Computed values

We ran DFT (r2SCAN) on K2TlBiI4Br2 (P1) and found that its lowest q = 0 optical phonon frequency ν_opt (minus sign if imaginary) is 26.37 cm⁻¹, its mean clamped-ion dielectric constant is 4.130 and its n_avg (long-wavelength limit, mean over directions) is 2.032.
We ran DFT (r2SCAN) on MgSnPAs (I212121) and found that its lowest q = 0 optical phonon frequency ν_opt (minus sign if imaginary) is 79.15 cm⁻¹, its mean clamped-ion dielectric constant is 8.886 and its n_avg (long-wavelength limit, mean over directions) is 2.981.
When CsLiHgF6 (P312) is calculated with DFT (r2SCAN), the lowest q = 0 optical phonon frequency ν_opt (minus sign if imaginary) is -165.6 cm⁻¹.
We ran MACE-MPA-0 (machine-learned potential) on NaLiCdO2 (C2/m) (under biaxial strain of +2.25% in the (001) plane, other dimensions fixed) and found that its lowest q = 0 optical phonon frequency ν_opt (minus sign if imaginary) is 55.40 cm⁻¹.
When phi-AgIn2 (I4/mcm) is calculated with DFT (PBEsol), the lowest q = 0 optical phonon frequency ν_opt (minus sign if imaginary) is 51.78 cm⁻¹.
We ran HSE06+D3 on cinnabar (HgS) (P3221) (+1.5% shear, axes [0001] and [1-100]) and found that its lowest q = 0 optical phonon frequency ν_opt (minus sign if imaginary) is 32.57 cm⁻¹.
When NaCaLaBr6 (P3) (at the lattice parameters of NaSrLaBr6) is calculated with DFT (r2SCAN), the lowest q = 0 optical phonon frequency ν_opt (minus sign if imaginary) is 50.95 cm⁻¹, the mean clamped-ion dielectric constant is 3.729, the n_avg (long-wavelength limit, mean over directions) is 1.931 and the refractive index difference n_e − n_o is 0.042.
We ran DFT (r2SCAN) on Ag2CdGeS4 (I-4) (under biaxial strain of +2.25% in the (001) plane, other dimensions fixed) and found that its lowest q = 0 optical phonon frequency ν_opt (minus sign if imaginary) is 31.77 cm⁻¹.
We ran DFT-LDA on Cd2OSe (P3m1) (at 1 GPa) and found that its lowest q = 0 optical phonon frequency ν_opt (minus sign if imaginary) is 23.97 cm⁻¹.
We ran BEEF-vdW on ZnIn4N4S (R3m) and found that its lowest q = 0 optical phonon frequency ν_opt (minus sign if imaginary) is 42.93 cm⁻¹.
When CaY2Zn2Au (I4mm) is calculated with MACE-MPA-0 (machine-learned potential), the lowest q = 0 optical phonon frequency ν_opt (minus sign if imaginary) is 31.09 cm⁻¹.
We ran GFN1-xTB (tight binding) on hexagonal diamond Si (P63/mmc) (uniaxial [0001] strain of +1%) and found that its lowest q = 0 optical phonon frequency ν_opt (minus sign if imaginary) is 93.46 cm⁻¹.
We ran DFT (r2SCAN) on InGa3Sb3As (P3m1) and found that its lowest q = 0 optical phonon frequency ν_opt (minus sign if imaginary) is 32.04 cm⁻¹, its κ_l,avg (300 K) is 10.13 W/(m·K), its phonon thermal conductivity perpendicular to the c-axis at 300 K is 11.37 W/(m·K), its lattice contribution to the c-axis thermal conductivity at 300 K is 7.643 W/(m·K) and its isotopically pure lattice thermal conductivity κ_pure at 300 K, averaged over x, y and z is 10.25 W/(m·K).
When Sn5GeSi3C (Cm) (-3% (001) biaxial strain) is calculated with DFT (r2SCAN), the lowest q = 0 optical phonon frequency ν_opt (minus sign if imaginary) is 51.53 cm⁻¹.
We ran DFT (r2SCAN) on LaBiAl2O6 (R3) and found that its lowest q = 0 optical phonon frequency ν_opt (minus sign if imaginary) is 80.47 cm⁻¹.
When La4Ga3Si5 (Cm) (on the lattice of Sc4Ga3Si5) is calculated with DFT (r2SCAN), the lowest q = 0 optical phonon frequency ν_opt (minus sign if imaginary) is -59.27 cm⁻¹.
We ran DFT (PBEsol) on K2SnHfSe4 (P2/m) (+2.25% shear, axes [100] and [010]) and found that its lowest q = 0 optical phonon frequency ν_opt (minus sign if imaginary) is 55.27 cm⁻¹.
We ran hybrid DFT (HSE06) on Ti4CuZn (P4/mmm) and found that its lowest q = 0 optical phonon frequency ν_opt (minus sign if imaginary) is 121.0 cm⁻¹.
When PbCd5Se6 (R3) is calculated with SevenNet-0 (machine-learned potential), the lowest q = 0 optical phonon frequency ν_opt (minus sign if imaginary) is 28.96 cm⁻¹.
We ran PET-OMat-S (machine-learned potential) on InGa3Al4As8 (R3m) and found that its lowest q = 0 optical phonon frequency ν_opt (minus sign if imaginary) is 29.50 cm⁻¹, its κ_l,avg (300 K) is 17.58 W/(m·K), its phonon thermal conductivity perpendicular to the c-axis at 300 K is 21.52 W/(m·K), its lattice contribution to the c-axis thermal conductivity at 300 K is 9.693 W/(m·K) and its isotopically pure lattice thermal conductivity κ_pure at 300 K, averaged over x, y and z is 17.72 W/(m·K).
We ran hybrid DFT (HSE06) on Cd5HgS4Te2 (P1) and found that its lowest q = 0 optical phonon frequency ν_opt (minus sign if imaginary) is 33.69 cm⁻¹.
When AlScN2 (C2/m) is calculated with DFT (r2SCAN), the lowest q = 0 optical phonon frequency ν_opt (minus sign if imaginary) is 179.9 cm⁻¹.
When Mg2CdZn2S5 (R3m) is calculated with DFT (PBEsol), the lowest q = 0 optical phonon frequency ν_opt (minus sign if imaginary) is 31.84 cm⁻¹.
When Be2SSe (P-4m2) (-1% (100) biaxial strain) is calculated with DFT (PBEsol), the lowest q = 0 optical phonon frequency ν_opt (minus sign if imaginary) is 178.7 cm⁻¹, the κ_l,avg (300 K) is 95.17 W/(m·K), the phonon thermal conductivity perpendicular to the c-axis at 300 K is 105.8 W/(m·K), the lattice contribution to the c-axis thermal conductivity at 300 K is 73.97 W/(m·K) and the isotopically pure lattice thermal conductivity κ_pure at 300 K, averaged over x, y and z is 132.3 W/(m·K).
When C15 TaV2 (Fd-3m) is calculated with PET-OMat-S (machine-learned potential), the lowest q = 0 optical phonon frequency ν_opt (minus sign if imaginary) is 148.3 cm⁻¹.
When SrPbF6 (R-3) is calculated with SevenNet-l3i5 (machine-learned potential), the lowest q = 0 optical phonon frequency ν_opt (minus sign if imaginary) is 78.89 cm⁻¹.
When Rb4HCl2Br (P2/m) (uniaxial [100] strain of -0.5%) is calculated with DFT (PBEsol), the lowest q = 0 optical phonon frequency ν_opt (minus sign if imaginary) is 35.89 cm⁻¹.
When Sr2PtH4 (I4/mmm) (-2% (001) biaxial strain) is calculated with DFT (r2SCAN), the lowest q = 0 optical phonon frequency ν_opt (minus sign if imaginary) is 88.52 cm⁻¹.
When K2TlVSe4 (I-42m) (-1% uniaxial strain along [001]) is calculated with DFT (PBEsol), the lowest q = 0 optical phonon frequency ν_opt (minus sign if imaginary) is 41.74 cm⁻¹.
We ran DFT (PBEsol) on BaAgAuTe2 (Cmme) and found that its lowest q = 0 optical phonon frequency ν_opt (minus sign if imaginary) is -44.16 cm⁻¹.
We ran DFT (PBEsol) on CoCu2 (P-62m) and found that its lowest q = 0 optical phonon frequency ν_opt (minus sign if imaginary) is -46.45 cm⁻¹.
When CaMg2Ag2 (I4/mmm) (+2% biaxial strain in the (100) plane) is calculated with PET-OMat-S (machine-learned potential), the lowest q = 0 optical phonon frequency ν_opt (minus sign if imaginary) is 74.56 cm⁻¹.